According to SOGGA, C8H10N2O6 (space group P1) (+2.4% uniaxial strain along [100]) has an effective mass of electrons of 5.19 m0.
At the HSE06 level, barium hexafluorostannate (space group Fm-3m, no. 225) ((111) biaxial strain, ε = +0.8%) shows an effective mass of electrons of 0.68 m0.
At the SCAN level, Na2PtC6N6 (space group P-31m) (+1.5% biaxial strain in the (0001) plane) shows an effective mass of electrons of 3.43 m0.
At the MVS level, LiNbIrAl (space group F-43m) shows an effective mass of electrons of 0.29 m0.
According to mBJ, coesite (silica) (space group C2/c, no. 15) ((100) biaxial strain, ε = -1%) has an effective mass of electrons of 0.53 m0. As measured, SiO2 (amorphous) has an electron mass of 0.5 m_e (film, tunnelling effective mass, thermally grown thin oxide, Fowler-Nordheim tunnelling).
At the non-SCC DFTB+LJ (tight binding) level, borazine (BNH2) (at 1.5 GPa) (remark: doubtful) shows an effective mass of electrons of 7.66 m0.
According to r²SCAN, Mg2CuGaSe4 (space group I-4, no. 82) (at 6 GPa) has an effective mass of electrons of 0.19 m0.
According to HSE06, NaLa2TlSe4 (space group P2/m, no. 10) (remark: doubtful) has an effective mass of electrons of 0.63 m0.
According to vdW-DF-C09, ZnHF (space group Pmn21, no. 31) (lattice parameters set to MgHF values) has an effective mass of electrons of 0.32 m0.
According to HSE06, Al2SSe2 (space group I41md) (at 4 GPa) has an effective mass of electrons of 0.36 m0.
At the r²SCAN level, Be4Mg2SeTe5 (space group Cm, no. 8) (at 1 GPa) (remark: doubtful) shows an effective mass of electrons of 0.38 m0.
At the r²SCAN+D3(BJ) level, Cd2SO4 (space group P2/c, no. 13) shows an effective mass of electrons of 0.37 m0.
At the GGA-PBEsol level, HgMg3STe3 (space group R3m, no. 160) shows an effective mass of electrons of 0.08 m0.
At the r²SCAN level, PbCd2HgSe4 (space group Ama2, no. 40) shows an effective mass of electrons of 0.35 m0.
According to vdW-DF-cx, YSc3In2N6 (space group Amm2, no. 38) ((001) biaxial strain, ε = -3.6%) (remark: doubtful) has an effective mass of electrons of 0.31 m0.
At the r²SCAN+D3(BJ) level, C8H6Te2 (space group P21/c, no. 14) (remark: doubtful) shows an effective mass of electrons of 1.99 m0.
According to TASK, BiN2F5 (space group Immm, no. 71) has an effective mass of electrons of 1.76 m0.
According to BLYP, Mg2Hg3Zn2S7 (space group R3m) has an effective mass of electrons of 0.12 m0.
According to WC, Ba2Al2O5 (space group P4/mmm, no. 123) has an effective mass of electrons of 0.63 m0.
At the GGA-PBEsol level, AuIn5S4Se4 (space group P-42m) (remark: doubtful: the gap is so narrow that the bands may be inverted) shows an effective mass of electrons of 0.07 m0.
According to GGA-PBEsol, sodium hydrogen selenide (space group Cc, no. 9) has an effective mass of electrons of 0.35 m0.
At the vdW-DF-C09 level, C15H15N3O2 (space group P-1, no. 2) (at 2 GPa) shows an effective mass of electrons of 2.44 m0.
At the LAK level, Al7As4Sb3 (space group R3) shows an effective mass of electrons of 0.35 m0.
According to r²SCAN, Cd5Mg2S6Se (space group R3m) has an effective mass of electrons of 0.19 m0.